Calculated properties

## C16Co2F24Se8 (P-1)
r2SCAN0 results
total magnetic moment per atom: 0.0 μ_B/atom

## PbGaF5 (C2/c)
SOGGA results
heat of formation: -2.5 eV/atom